DFT results

| Compound | Space group | Method | Bulk elastic modulus [GPa] |
|---|---|---|---|
| Sc17RuMo3O36 | P1 | r2SCAN meta-GGA | 175 |
| Ag2NaSbO4 | P4_122, No. 91 | r2SCAN meta-GGA | 81 |
| RhCaSr2 | Cmcm, No. 63 | r2SCAN meta-GGA | 21 |
| MnGa2S4 | I-4 | r2SCAN meta-GGA | 45 |